formula & system & functional & remark & result \\
\hline
the aqueous oxidation of the Ge-H bond of Ge(GeH3)3-H (a cluster model of germanium) by peracetic acid with HF & 3 further explicit waters, etchant at 1 mol/L, its parts already together, one-step oxidation & ωB97M-V/C-PCM//B3LYP-D4 & this method missed its lab check; the change with temperature is unreliable; B3LYP-D4 and ωB97M-V disagree, so the saddle may be misplaced; probably too high, as this functional overestimates saddles with a long O-O bond; ωB97M-V's barriers for Ge and SiGe are far above those from measured etch rates & per-bond log10 TST rate (rate in s⁻¹) for 1 M preassociated etchant at T = 80 °C -8.8 \\
Si(NH2)2F-NHSiH3 + HCl reaction in water (Si–N bond breaking, silicon nitride cluster model) & associative route in 1 M pre-associated etchant with 3 extra explicit solvent waters & r2SCAN-D4/SMD//B3LYP-D4 & this method missed its lab check; the change with temperature is unreliable; probably overstates the barrier, as another protonated group would leave first; another of the molecules may react from a side branch more easily; ωB97M-V's Si-N barriers are far below those from measured etch rates & per-bond log10 TST rate (rate in s⁻¹) for 1 M preassociated etchant at T = 80 °C 1.7 \\
OH⁻ cleavage of Si-C in Si(OH)3-CF3(aq), a cluster model of a low-κ film as made or after plasma & explicit solvation by 3 further H2O, 1 mol dm⁻³ etchant, by an associative mechanism & PBE0-D3(BJ)/SMD//B3LYP-D4 & this method missed its lab check; the change with temperature is unreliable & log10 of the reaction rate per bond in 1/s from the Eyring equation at 80 °C with 1 M etchant 4.6 \\